chalcopyrite GaCuTe$_2$ in I-42d; r2SCAN meta-GGA; clamped-ion permittivity ε$_∞$ computed with the r2SCAN functional 11.52 [lab value: electronic permittivity 8 (298 K, from refractive index squared)]
Ga$_7$InAs$_8$ in F-43m; r2SCAN meta-GGA; clamped-ion permittivity ε$_∞$ computed with the r2SCAN functional 11.99
HfAg$_2$Ba$_2$Se$_5$ in C2/m; r2SCAN meta-GGA; clamped-ion permittivity ε$_∞$ computed with the r2SCAN functional 8.14
Nb$_4$Bi$_5$AgO$_{18}$ in Cm; r2SCAN meta-GGA; clamped-ion permittivity ε$_∞$ computed with the r2SCAN functional 5.85
GaNbO4 in C2/m; r2SCAN meta-GGA; clamped-ion permittivity ε$_∞$ computed with the r2SCAN functional 4.21
MgHg3S4 in P-43m; r2SCAN meta-GGA; clamped-ion permittivity ε$_∞$ computed with the r2SCAN functional 7.18
SbN$_9$ in P-1; r2SCAN meta-GGA; clamped-ion permittivity ε$_∞$ computed with the r2SCAN functional 3.85
K$_3$As$_2$Te$_4$ in P2$_1$/c; r2SCAN meta-GGA; clamped-ion permittivity ε$_∞$ computed with the r2SCAN functional 5.70
Ag$_2$BeSiSe$_4$ in I$\bar{4}$, no. 82; r2SCAN meta-GGA; clamped-ion permittivity ε$_∞$ computed with the r2SCAN functional 6.87
PbGaO$_4$B in Pnma; r2SCAN meta-GGA; clamped-ion permittivity ε$_∞$ computed with the r2SCAN functional 4.05
SnCa$_6$O$_8$ in Fm-3m; r2SCAN meta-GGA; clamped-ion permittivity ε$_∞$ computed with the r2SCAN functional 3.35
GaZnAsS in R3m; r2SCAN meta-GGA; clamped-ion permittivity ε$_∞$ computed with the r2SCAN functional 7.95